We ran Boltzmann equation in the hybrid HSE06 on Al5B6CoO18 in P321 and found that its average fractional linewidth Γ/ω at room temperature from the HSE06 phonon BTE is 0.56 %.
We ran Boltzmann equation in the hybrid HSE06 on Br4CsSc in P21/c (temperature: 300) and found that its average fractional linewidth Γ/ω at room temperature from the HSE06 phonon BTE is 10.09 %.